According to PBEsol, N substituting for O (next to 2 Li and 1 Ta) in LiTaO3 in Cmcm (1 in 18) has a unit-cell parameter a of 6.592 Å, a length of lattice vector b of 7.561 Å, a lattice constant c of 5.638 Å, an average distance from the dopant site to its 3 nearest neighbors of 1.967 Å and a relative change in mean atomic volume of 0.557 %.
At the HISS level, the (100) face of tetragonal La2Ir2Pt2P3 in I-4m2 (4.1-Å-thick slab) shows a workfunction of 4.2 eV.
According to r²SCAN+D3(BJ), a freestanding sheet of monoclinic PdSnS4 in P2/m (layer number N = 1) has an ionization potential of 6.6 eV.
According to r²SCAN+rVV10, B11 TiAg in P4/nmm has a DOS within ~0.4 eV of E_F of 0.510 states/eV per atom.